Calculated properties

When an MFM capacitor at V = 0 (film: Pca21 ZrO2 (001), both electrodes: W (110)) (8 cation planes (abrupt, single domain), bcc tungsten strained to the film, P with respect to cubic fluorite, 1/2 O vacancy and 1/2 N addition per outermost cation at the top interface, P pointing toward the top interface) is calculated with r2SCAN+rVV10 (remark: not checked against measurements; includes any change in the interface's reconstruction), the energy change from the stoichiometric interface (relative to O2 and N2 at 0 K, uncorrected) is 1.97 eV per O replaced.
When a shorted capacitor of polar (Pca21) Hf0.5Zr0.5O2 (001) between Ta-ended TaN(111) electrodes (8 cation planes thick, ordered alloy, rock-salt TaN strained to fit the film, abrupt single-domain model, polarization counted from cubic fluorite, with 1/2 O removed and 1/2 N added for each outermost cation at its top interface, polarized away from the top interface) is calculated with spin-polarized r2SCAN+rVV10 on geometries relaxed without spin (remark: not checked against measurements; an electrode reconstructed; an electrode reconstructed in the reference capacitor; includes any change in the interface's reconstruction), the energy change from the stoichiometric interface (relative to O2 and N2 at 0 K, uncorrected) is 0.95 eV per O replaced.
We ran r2SCAN+rVV10 on ferroelectric orthorhombic (Pca2_1) Hf0.5Zr0.5O2(111) sandwiched between short-circuited Ir(111) electrodes (6 cation planes thick, ordered alloy, fcc Ir strained to fit the film, abrupt single-domain model, polarization counted from cubic fluorite, with 1/2 O removed and 1/2 N added for each outermost cation at its top interface, polarized away from the top interface) (remark: not checked against measurements; includes any change in the interface's reconstruction) and found that its energy change from the stoichiometric interface (relative to O2 and N2 at 0 K, uncorrected) is 2.65 eV per O replaced.